DFT results

| crystal | symmetry | method | result |
|---|---|---|---|
| Ca₃CuZn₃ | C2/m | r2SCAN | electrons per atom (filled shells, Cu 3d) 9.8; band centre from the Fermi level (filled shells, Cu 3d) -3.02 eV; electrons per atom (filled shells, Zn 3d) 10; band centre from the Fermi level (filled shells, Zn 3d) -7.36 eV |
| LaMgRuIn₃ | Pmma | r2SCAN | electrons per atom (filled shells, In 5s) 1.1; band centre from the Fermi level (filled shells, In 5s) -5.75 eV; electrons per atom (filled shells, In 5p) 2.2; band centre from the Fermi level (filled shells, In 5p) -2.67 eV |
| RbPuGeSe₄ | P1̄ | r2SCAN+rVV10 | electrons per atom (filled shells, Rb 4p) 6.0; band centre from the valence band top (filled shells, Rb 4p) -11.13 eV; electrons per atom (filled shells, Pu 6d) 1.9; electrons per atom (filled shells, Pu 5f) 5.3; band centre from the valence band top (filled shells, Pu 5f) -0.71 eV; electrons per atom (filled shells, Ge 4s) 1.2 |
| Pd₅PtZn₆ | Immm | r2SCAN | electrons per atom (filled shells, Pd 4d) 9.6; band centre from the Fermi level (filled shells, Pd 4d) -3.35 eV; electrons per atom (filled shells, Pt 5d) 9.3; band centre from the Fermi level (filled shells, Pt 5d) -3.58 eV; electrons per atom (filled shells, Zn 3d) 10; band centre from the Fermi level (filled shells, Zn 3d) -7.53 eV |